DFT results

α-cristobalite SiO2(101) with 4.9 Q³ silanols/nm², Hf atom (in Cl3H3HfO4Ta; bonded to 2 O and 3 Cl, and to O of the surface) of the adsorbed product of the step Ta-O-H* + HfCl4 → Ta-O-HfCl3* + HCl (earlier: TaCl5 binds at O-H and loses Cl as HCl, then H2O replaces the grafted group's Cl with OH, releasing HCl (four times)), surface coverage 0.61 nm⁻²
functional: r2SCAN ΔSCF on r2SCAN+rVV10 geometries
remark: not checked against measurements; the product may have lower forms; less sure for a transition metal in a compound
core-level Hf 4f7/2 binding-energy shift (relative to Hf bonded to 4 Cl in gaseous HfCl4): -1.38 eV
initial-state part of the Hf 4f7/2 shift (relative to Hf bonded to 4 Cl in gaseous HfCl4): -0.68 eV
final-state (screening) part of the Hf 4f7/2 shift (relative to Hf bonded to 4 Cl in gaseous HfCl4): -0.70 eV

HfO2 (amorphous, 6.7 surface OH per nm²), surface Hf atom (bonded to 6 O, and to Cl of the adsorbate; 3.3 Å below the adsorbate-free surface's top heavy atom) beside intact adsorbed AlCl3, surface coverage 0.84 nm⁻²
functional: HSE06 ΔSCF on r2SCAN+rVV10 geometries
remark: its lab check passed, but had no case like this; one small patch, and a learned potential made the glass; a bond of the surface opens; less sure for a transition metal in a compound
core-level Hf 4f7/2 binding-energy shift (relative to the substrate's own line): 0.35 eV